When the reaction Ta((CH3)3CN)* → Ta(CH3C(CH2)(CH3)N)* + H* on Al-terminated Al3Ta(110) is calculated with RPBE//rev-vdW-DF2 (remark: this method puts whole depositions too far uphill), the reaction energy E<sub>rxn</sub>, non-interacting separate adsorbates is 0.74 eV. When decomposition of adsorbed CH<sub>3</sub>NH to adsorbed CH<sub>3</sub> and adsorbed NH on the Mo(111) surface is calculated with rev-vdW-DF2 (remark: not checked against measurements), the reaction energy E<sub>rxn</sub>, non-interacting separate adsorbates is -0.58 eV. When the reaction O-H* + Hf(OtBu)4 → O-Hf(OtBu)3* + tBuOH (Hf(OtBu)4 = tetrakis(tert-butoxo)hafnium) at a full inhibitor layer of acetic acid (bound by AcOH + OH* → C2H3O2* + H2O; 3.4 per nm²), less one molecule per cell, on amorphous SiO2 with 4.1 OH per nm² (1.45 nm² cell) is calculated with rev-vdW-DF2//r²SCAN+rVV10 (remark: not checked against measurements; one patch of a glass that a learned potential made; the slab has a lower form), the reaction energy from the separated reactants to the adsorbed products is -1.08 eV. When the reaction MoCl5 → MoCl4* + Cl* at a full inhibitor layer of 1-octanethiol (bound by OctSH + OH* → C8H17S* + H2O; 4.5 per nm²), less one molecule per cell, on amorphous Al<sub>2</sub>O<sub>3</sub> with 7.2 OH/nm² (supercell area of 1.11 nm²) is calculated with r²SCAN+rVV10 (remark: not checked against measurements; a product has no bond to the surface, and might desorb; a surface atom is drawn up, over an unknown barrier; one patch of a glass that a learned potential made; the slab has a lower form), the reaction energy from the separated reactants to the adsorbed products is -0.64 eV. We ran rev-vdW-DF2 on the reaction CH3F* → CH3* + F* on Ir(111) (remark: not checked against measurements) and found that its reaction energy E<sub>rxn</sub>, non-interacting separate adsorbates is -0.39 eV. We ran ωB97M-V//r²SCAN+rVV10 on the reaction OH* + aniline → NHPh* + H2O on amorphous WO<sub>3</sub> with an OH density of 4.1 nm⁻², as a model of native W oxide (supercell area of 1.46 nm²) (remark: not checked against measurements; one patch of a glass that a learned potential made) and found that its reaction energy including product desorption, relative to the separated reactants is -0.03 eV and its ΔE, separated reactants → separated products, annealed surface is -0.12 eV. When the dissociation of adsorbed CH<sub>3</sub>C(C)CHC(CH<sub>2</sub>)CH<sub>3</sub> into adsorbed CH<sub>3</sub>C(C)CHC(CH)CH<sub>3</sub> and H on Ru(0001) is calculated with r²SCAN+rVV10//rev-vdW-DF2 (remark: not checked against measurements), the reaction energy E<sub>rxn</sub>, non-interacting separate adsorbates is -0.60 eV. We ran r²SCAN+rVV10//rev-vdW-DF2 on cyclo[C(CH<sub>2</sub>CH<sub>3</sub>)CH<sub>2</sub>CH<sub>2</sub>CH<sub>2</sub>CH<sub>2</sub>]* -> cyclo[C(CH<sub>2</sub>CH<sub>3</sub>)CH<sub>2</sub>CH<sub>2</sub>CH<sub>2</sub>CH]* + H* on Si-terminated CoSi<sub>2</sub>(111) (remark: not checked against measurements) and found that its reaction energy E<sub>rxn</sub>, non-interacting separate adsorbates is 0.33 eV. When SiBrI<sub>3</sub>* → SiBrI<sub>2</sub>* + I* on the Si-terminated Mo<sub>3</sub>Si(110) surface is calculated with r²SCAN+rVV10//rev-vdW-DF2 (remark: not checked against measurements), the reaction energy E<sub>rxn</sub>, non-interacting separate adsorbates is -0.56 eV. We ran optB88-vdW//rev-vdW-DF2 on CH<sub>2</sub>CCHCCH<sub>2</sub>_ads → CH<sub>2</sub>CCHCCH_ads + H_ads on aluminum-terminated theta-phase CuAl<sub>2</sub>(001) (remark: not checked against measurements) and found that its reaction energy E<sub>rxn</sub>, non-interacting separate adsorbates is 0.63 eV. We ran r²SCAN+rVV10 on the reaction Ti-O + NH3 → Ti-NH2 + H-O of one molecule with one Ti-O bond in amorphous phase of TiO<sub>2</sub> (one bond selected for low E<sub>TS</sub>, r = 1.92 Å, CN(attacked Ti) = 5 O, CN(leaving O) = 3 Ti, θ(Ti–O–Ti) = 105° and 114° relative to the bond) (remark: this method missed its lab check on reaction energies; a learned potential made the glass; other bonds change too; the search is unsure in glasses with a metal; the attacked bond doesn't fully break) and found that its reaction energy ΔE referenced to the isolated molecule and the bare glass, negative if favorable is 0.05 eV. When the reaction butanal → C4H7O* + H* (by C-H scission) on clean (001) surface of C54-type TiSi<sub>2</sub> (supercell area of 1.57 nm²) is calculated with RPBE//r²SCAN+rVV10 (remark: not checked against measurements; other bonds change too; the slab has a lower form), the reaction energy from the separated reactants to the adsorbed products, with the surface annealed is -0.60 eV. We ran r²SCAN+rVV10//rev-vdW-DF2 on *MoNCl + *H → *MoN + *HCl over Mo/N-terminated β-phase Mo<sub>2</sub>N(001) (remark: this method puts whole depositions too far uphill) and found that its reaction energy E<sub>rxn</sub>, non-interacting separate adsorbates is 2.80 eV. We ran optB88-vdW//rev-vdW-DF2 on the dissociation of adsorbed BH<sub>3</sub> into adsorbed BH<sub>2</sub> and H on Ni(111) (remark: not checked against measurements) and found that its reaction energy E<sub>rxn</sub>, non-interacting separate adsorbates is -0.06 eV. We ran RPBE//rev-vdW-DF2 on AlH(CH<sub>3</sub>)* → Al(CH<sub>3</sub>)* + H* on the Al-terminated Al<sub>3</sub>Ti(110) surface (remark: this method puts whole depositions too far uphill) and found that its reaction energy E<sub>rxn</sub>, non-interacting separate adsorbates is 0.10 eV. When the reaction Si2H6* → 2 SiH3* on Si-terminated MnP-type RhSi(011) (axes b < a < c) is calculated with rev-vdW-DF2 (remark: not checked against measurements), the reaction energy E<sub>rxn</sub>, non-interacting separate adsorbates is -1.53 eV. We ran rev-vdW-DF2//r²SCAN+rVV10 on the reaction O-H* + Ru(EtCp)2 → O-Ru(EtCp)* + EtCpH (Ru(EtCp)2 = bis(ethylcyclopentadienyl)ruthenium) at a full inhibitor layer of butylphosphonic acid (bound by BuPO3H2 + OH* → PC4H10O3* + H2O; 4.7 per nm²), less one molecule per cell, on amorphous Ta<sub>2</sub>O<sub>5</sub> with 4.7 OH/nm² (supercell area of 1.27 nm²) (remark: not checked against measurements; one patch of a glass that a learned potential made; the reference layer relaxed to a lower form; the separated products may be too high; the slab has a lower form) and found that its reaction energy including product desorption, relative to the separated reactants is 1.90 eV. When the reaction CoCp2* + H* → Co(Cp)* + CpH* on Al/Co-terminated CoAl(110) is calculated with RPBE//rev-vdW-DF2 (remark: this method puts whole depositions too far uphill; the program warned about an electronic state; may include the slab's own magnetism), the reaction energy E<sub>rxn</sub>, non-interacting separate adsorbates is -1.30 eV. When the reaction O-H* + Hf(NMe2)4 → O-Hf(NMe2)3* + HNMe2 (Hf(NMe2)4 = tetrakis(dimethylamido)hafnium) at a full inhibitor layer of pyrrole (bound by pyrrole + OH* → C4H4N* + H2O; 3.3 per nm²), less one molecule per cell, on amorphous HfO<sub>2</sub> with 6.7 OH/nm² (supercell area of 1.19 nm²) is calculated with rev-vdW-DF2//r²SCAN+rVV10 (remark: not checked against measurements; one patch of a glass that a learned potential made), the reaction energy from the separated reactants to the adsorbed products is -2.01 eV and the reaction energy including product desorption, relative to the separated reactants is -0.77 eV. When the reaction HfCl4 → HfCl3* + Cl* at a full inhibitor layer of diethyl sulfide (bound by Et2S → C4H9S* + ½ H2; 2.7 per nm²) on bare Cu(111) slab (supercell area of 1.48 nm²) is calculated with optB88-vdW//r²SCAN+rVV10 (remark: not checked against measurements; the inhibitors move aside, over an unknown barrier), the reaction energy from the separated reactants to the adsorbed products is -0.53 eV. We ran optB88-vdW//rev-vdW-DF2 on MoO<sub>2</sub>I<sub>2</sub>(a) → MoO<sub>2</sub>I(a) + I(a) on the Si-terminated (112) face of the tetragonal polymorph of MoSi<sub>2</sub> (remark: this method puts whole depositions too far uphill; the surface itself rearranges) and found that its reaction energy E<sub>rxn</sub>, non-interacting separate adsorbates is -1.01 eV. We ran r²SCAN+rVV10 on the etch step *RhBr2 + *Br → RhBr3(g) (the Rh is an adatom, and takes Br from the terrace) on Rh(111) at a terrace loading of 4.0 Br/nm² (cell area 0.99 nm²) (remark: not checked against measurements; r2SCAN+rVV10's magnetism here may be an artefact; the open-shell product is less sure) and found that its reaction energy to the separated products is 5.40 eV and its product desorption energy from the most stable adsorption geometry found is 5.53 eV. We ran optB88-vdW//rev-vdW-DF2 on the reaction cyclo[C(CHCH3)CHCHCHCH]* + O* → cyclo[C(CHCH2)CHCHCHCH]* + OH* on Co(0001) (remark: not checked against measurements) and found that its reaction energy E<sub>rxn</sub>, non-interacting separate adsorbates is 0.10 eV. When the reaction H(g) + CH3* → CH4(g) (abstraction by a radical) at a surface C atom at a step's edge on otherwise H-covered 4H-SiC(0001) with bilayer steps (a neighbouring C bears H, 2.62 nm² cell) is calculated with r²SCAN+rVV10 (remark: not checked against measurements), the E<sub>rxn</sub> (separated products vs. separated reactants) is -1.48 eV.